When the reaction WOF4(g) + 2 NH3(g) → W(s) + N2(g) + H2O(g) + 4 HF(g) is calculated with CCSD(T) with measured sublimation enthalpies, the heat of reaction at 298 K (ΔH) is 2.44 eV.

When the reaction Ni(dmap)2(g) + 9/2 AlH3(N(CH3)3)(g) → NiAl3(s) + 3/2 AlH2(dmap)(g) + 1/2 Hdmap(g) + 9/2 N(CH3)3(g) + 5 H2(g) (Hdmap: 1-dimethylamino-2-propanol, dmap: 1-dimethylamino-2-propoxide) is calculated with ωB97M-V with measured sublimation enthalpies and rev-vdW-DF2's formation energy of the solid (remark: this method missed its lab check), the heat of reaction at 298 K (ΔH) is -3.27 eV.

We ran CCSD(T) with measured sublimation enthalpies on the reaction Ru(Me-amd)2(CO)2(g) + 10/3 O3(g) → Ru(s) + 6 CO2(g) + 4 HCN(g) + 7 H2(g) (Me-amd: N,N'-dimethylacetamidinate) and found that its heat of reaction at 298 K (ΔH) is -21.27 eV.

When the reaction Ti(N(CH3)2)2Cl2(g) + 3/2 [AlI3]2(g) + 9/2 H2(g) → TiAl(s) + 2 AlCl(g) + HN(CH3)2(g) + CH3NCH2(g) + 9 HI(g) is calculated with ωB97M(2) with measured sublimation enthalpies and rev-vdW-DF2's formation energy of the solid (remark: the same calculation in ωB97M-V missed its lab check), the heat of reaction at 298 K (ΔH) is 14.55 eV.

We ran ωB97M-V with measured sublimation enthalpies and rev-vdW-DF2's formation energy of the solid on the reaction Ru(EtCp)2(g) + AlH3(N(CH3)3)(g) → RuAl(s) + 3/2 CH3CCH(g) + 23/4 C2H4(g) + HCN(g) (remark: this method missed its lab check) and found that its heat of reaction at 298 K (ΔH) is 5.43 eV.

We ran ωB97M-V with measured sublimation enthalpies on the reaction MoO2(acac)2(g) + 4 HCOOH(g) → Mo(s) + 11 HCHO(g) + 3 CO(g) (acac: acetylacetonate) (remark: this method missed its lab check) and found that its heat of reaction at 298 K (ΔH) is 12.16 eV.

When the reaction Ni(EtCp)2(g) + 5 chd(g) → Ni(s) + 2 EtCpH(g) + 5 C6H6(g) + 4 H2(g) (EtCpH: 1-ethylcyclopentadiene, chd: 1,3-cyclohexadiene) is calculated with ωB97M-V with measured sublimation enthalpies (remark: this method missed its lab check), the heat of reaction at 298 K (ΔH) is -1.97 eV.

We ran CCSD(T) with measured sublimation enthalpies on the Rh(CH2CHCH2)3 + CH3OH reaction Rh(CH2CHCH2)3(g) + 3/2 CH3OH(g) → Rh(s) + 3 CH3CHCH2(g) + 3/2 HCHO(g) and found that its heat of reaction at 298 K (ΔH) is -0.51 eV.

When the reaction CoCp2(g) + 2 SiH4(g) → CoSi2(s) + 5 C2H2(g) + 4 H2(g) is calculated with ωB97M(2) with measured sublimation enthalpies and rev-vdW-DF2's formation energy of the solid (remark: the same calculation in ωB97M-V missed its lab check), the heat of reaction at 298 K (ΔH) is 8.52 eV.

When the reaction Cu(acac)2(g) + 15 H2O2(g) → Cu(s) + 2 CH2CO(g) + 6 CO2(g) + 20 H2O(g) (acac: acetylacetonate) is calculated with ωB97M-V with measured sublimation enthalpies (remark: this method missed its lab check), the heat of reaction at 298 K (ΔH) is -46.58 eV.

When the reaction Co(tmeda)Cl2(g) + 5/3 Al(CH3)3(g) → CoAl(s) + 2/3 AlCl3(g) + 9/2 C2H4(g) + 2 HCN(g) + 11/2 H2(g) (tmeda: tetramethylethylenediamine) is calculated with ωB97M(2) with measured sublimation enthalpies and rev-vdW-DF2's formation energy of the solid (remark: the same calculation in ωB97M-V missed its lab check), the heat of reaction at 298 K (ΔH) is 5.09 eV.

When the reaction Ti(C6H6)2(g) + 2/3 Si3H8(g) → TiSi2(s) + C6H6(g) + 3 C2H2(g) + 8/3 H2(g) is calculated with ωB97M(2) with measured sublimation enthalpies and rev-vdW-DF2's formation energy of the solid (remark: the same calculation in ωB97M-V missed its lab check), the heat of reaction at 298 K (ΔH) is 4.12 eV.

We ran ωB97M(2) with measured sublimation enthalpies and rev-vdW-DF2's formation energy of the solid on the overall reaction 5 Ti[N(CH3)2]4(g) + 4 SiCl4(g) → Ti5Si4(s) + 20 CH3NCH2(g) + 2 H2(g) + 16 HCl(g) (remark: the same calculation in ωB97M-V missed its lab check) and found that its heat of reaction at 298 K (ΔH) is 33.49 eV.

When the reaction Ir(cod)Cp(g) + 33/2 O2(g) → Ir(s) + 13 CO2(g) + 3/2 H2(g) + 7 H2O(g) (cod: 1,5-cyclooctadiene) is calculated with ωB97M(2) with measured sublimation enthalpies (remark: the same calculation in ωB97M-V missed its lab check), the heat of reaction at 298 K (ΔH) is -70.71 eV.

When conversion of one PtF6(g) with 3 SiH(CH3)3(g) to Pt(s), releasing 3 SiF(CH3)3(g) and 3 HF(g) is calculated with ωB97M-V with measured sublimation enthalpies (remark: this method missed its lab check), the heat of reaction at 298 K (ΔH) is -15.66 eV.